| Compound | System | Method | Remark | Li 1s core-level binding energy shift relative to substitutional Li on the Al site in charge state -2 [eV] |
|---|---|---|---|---|
| wurtzite aluminum nitride | pair made of a Si dopant on an Al site and a Li dopant on an Al site, charge -1, atom: Li with 4 N at 2.00 to 2.10 Å, part of the defect | HSE06 ΔSCF on r²SCAN geometries | such values missed their lab check, which had only other elements | 0.63 |